Simulation summary

PET-MAD-S 1.6 (machine-learned potential) gives AlMg₂LiSe₄ (I4̄) (remark: without LO-TO splitting) a top zone-centre optical mode of 383 cm⁻¹.